PtCdSi (P4/nmm, no. 129); r2SCAN; net magnetic moment μ: 0.00 μB/atom